monoclinic BaNi2As2 (C2/m) / DFT-LDA / cell volume per atom: 19 Å³/atom